SrSnS2 (P4/mmm) was studied in r2SCAN+rVV10, where its volume per atom equals 25.7 Å³ per atom.
Within r2SCAN+rVV10, In3SnSe6 (P2_1/m) is found to have an avg. Bader charge (In) of 1.18 e, an avg. Bader charge (Sn) of 1.10 e and an avg. Bader charge (Se) of -0.78 e.
Zn5Ga (P-62m) was studied in r2SCAN meta-GGA, where its σ_abs/V for a small spherical nanoparticle in water at λ = 400–700 nm equals 5.8 μm²/μm³ and its σ_abs/V for a small spherical nanoparticle in water at λ = 700–1350 nm equals 2.6 μm²/μm³.
Ac4CuO7 (C2/m) was studied in r2SCAN+U, where its modulus of the Cu atomic spin moment with SO coupling equals 0.52 Bohr magnetons.
Within r2SCAN meta-GGA, La2Pd4CuAl3 (P-4m2) is found to have a σ_abs/V for a small spherical nanoparticle in water at λ = 400–700 nm of 28 μm²/μm³ and a σ_abs/V for a small spherical nanoparticle in water at λ = 700–1350 nm of 5.1 μm²/μm³.
Ba2ZnZrTe5 (Cmc2_1) was studied in r2SCAN+rVV10, where its main component V_zz of the EFG tensor at Zn equals 5.68 ×10²¹ V/m², its η_Q(Zn) equals 0.43, its absolute value of the nuclear quadrupole coupling constant of zinc equals 16.7 MHz, its highest-frequency Zn NQR line equals 4.86 MHz, its main component V_zz of the EFG tensor at Zr equals -5.23 ×10²¹ V/m² and its η_Q(Zr) equals 0.05.
TaNi4Ir (F-43m) was studied in r2SCAN meta-GGA, where its volume per atom equals 12.0 Å³ per atom.
Within r2SCAN meta-GGA, CaLaCo4B4 (P4/mmm) is found to have a plasma frequency ω_p of 3.12 eV, an RMS Fermi velocity of 3.80 ×10⁵ m/s, a ρ_0 × λ of 20.4 ×10⁻¹⁶ Ω m², a smallest principal plasma frequency of 2.99 eV, a maximum Drude plasma frequency of 3.18 eV and a resistivity–mean free path product along the best axis of 19.8 ×10⁻¹⁶ Ω m².